First-principles data

[r2SCAN] OsTa₂B₂ (space group No. 128): formation energy = -0.71 eV per atom